Q: What does r2SCAN+rVV10 with HSE06 band edges give for P6$_{3}$mc BeO(10$\bar{1}$0) with a R$\bar{3}$c Al$_{2}$O$_{3}$(01$\bar{1}$2) overlayer?
A: The valence offset (film less substrate) is 0.232 eV and the conduction offset (film less substrate) is -1.17 eV.

Task: estimate the r2SCAN+rVV10 with HSE06 band edges result for P6$_{3}$/mmc SrAgP(10$\bar{1}$4) with a Fm$\bar{3}$m KCl(100) overlayer.
Answer: valence offset (film less substrate) -5.61 eV and conduction offset (film less substrate) 0.0366 eV

Task: estimate the r2SCAN+rVV10 with HSE06 band edges result for Fm-3m LiF(100) on F-43m CdSe(100).
Answer: valence offset (film less substrate) -4.41 eV and conduction offset (film less substrate) 6.05 eV

Q: What does r2SCAN+rVV10 with HSE06 band edges give for R$\bar{3}$m RbHoSe$_{2}$(10$\bar{1}$4) with a R$\bar{3}$m CdCl$_{2}$(0001) overlayer (remark: 4f levels left out)?
A: The valence offset (film less substrate) is -4.02 eV and the conduction offset (film less substrate) is -1.72 eV.